When the reaction O-H* + Mo(MeCp)(CO)2(NO) → O-Mo(CO)2(NO)* + MeCpH (Mo(MeCp)(CO)2(NO) = dicarbonyl(methylcyclopentadienyl)(nitrosyl)molybdenum) on hydroxylated m-ZrO2(-111), bridging OH coverage 4.5 nm⁻² (surface cell area 1.33 nm²) is calculated with r²SCAN+rVV10, the interatomic distance across the newly formed Mo–O bond in the relaxed product is 1.97 angstrom. When the reaction MoF6 → MoF5* + F* on Cu2O(100) surface bearing 5.6 bridging OH groups per nm², representing the native oxide of copper (surface cell area 1.43 nm²) is calculated with r²SCAN+rVV10, the interatomic distance across the newly formed Mo–O bond in the relaxed product is 2.12 angstrom and the interatomic distance across the newly formed F–Cu bond in the relaxed product is 2.18 angstrom. We ran r²SCAN+rVV10 on the reaction MoOCl4 → MoOCl4* (with its Mo=O added across a bond of the surface's Si, which opens) on a-SiO2 surface terminated by 4.1 Si-CH3 nm⁻² (surface cell area 1.45 nm²) (remark: may include the release of crowding strain; one patch of a glass that a learned potential made; the slab may have a lower form) and found that its interatomic distance across the newly formed Mo–O bond in the relaxed product is 1.88 angstrom and its interatomic distance across the newly formed O–Si bond in the relaxed product is 1.66 angstrom. We ran r²SCAN+rVV10 on the reaction O-H* + MoO2Cl2 → O-MoO2Cl* + HCl on hydroxylated monoclinic HfO2(-111), with 2.3 terminal OH and 2.3 bridging OH per nm² (1.31 nm² cell) and found that its interatomic distance across the newly formed Mo–O bond in the relaxed product is 1.76 angstrom. We ran r²SCAN+rVV10 on the reaction O-H* + Mo(NMe2)4 → O-Mo(NMe2)3* + HNMe2 (Mo(NMe2)4 = tetrakis(dimethylamido)molybdenum) on amorphous TiO2 with 4.1 OH/nm² (surface cell area 1.46 nm²) (remark: one patch of a glass that a learned potential made) and found that its interatomic distance across the newly formed Mo–O bond in the relaxed product is 1.86 angstrom.